Compound  Case  Functional  Remark  Piezoelectric constant d33 [pm/V]  Piezoelectric constant d31 [pm/V]  Piezoelectric constant d15 [pm/V]  Piezoelectric constant d33,f of a clamped film (along c) [pm/V]
wz-GaN:Be,Ge with 16.7% Be and 16.7% Ge as percentages of all cation sites  stress-free, one quasi-random Ga32Be8Ge8N48 cell, single domain  r2SCAN meta-GGA  the same calculation in r2SCAN+rVV10 missed its lab check  1.7  -0.9  -1.7  1.34